First-principles data

r2SCAN on r2SCAN+rVV10 geometries predicts that a surface Al atom (bonded to F and 3 O; 1.6 Å below the adsorbate-free surface's top heavy atom) beside intact adsorbed HF on amorphous Al2O3 surface with F at an areal density of 7.2 atoms/nm² (coverage 0.90 × 10¹⁴ cm⁻²) (remark: one small patch, and a learned potential made the glass; the surface is metastable, as it has a lower form; at best metastable, as a reacted form is lower; a bond of the surface opens) has a ground-state Bader charge of Al of 2.49 e and a Bader charge of Al with the core hole (hole charge included) of 2.95 e.